* α-cristobalite SiO2(101) with a surface fluorine density of 4.9 nm⁻², etch step (*O)2SiF2 + HF(g) + NH3(g) → (*O)SiF3 + *OH + NH3(g) (HF breaking the Si-O back bond, with NH3 as the proton's relay; once the site has reacted with 1 HF), A_cell = 1.63 nm²: r²SCAN+rVV10 newly formed Si–F bond distance in the product state 1.57 Å, newly formed O–H bond distance in the product state 0.96 Å
* Si(111) with one F bonded to every outermost Si atom, etch step (*Si)3SiF + F2(g) → (*Si)2SiF2 + *SiF (F2 breaking the Si-Si back bond), 1.15 nm² slab cell: r²SCAN+rVV10 length of the new Si-F bond in the product (shorter of two) 1.60 Å, length of the new Si-F bond in the product (longer of two) 1.66 Å
* β-Si3N4(0001) with 6.0 NH2 and 6.0 NH per nm², etch step (*N)2(*NH)Si(CH3) + HF(g) + H2O(g) → (*N)2(*NH)SiF + CH4(g) + H2O(g) (HF replacing CH3, with H2O as the proton's relay), 1.50 nm² cell: r²SCAN+rVV10 newly formed Si–F bond distance in the product state 1.62 Å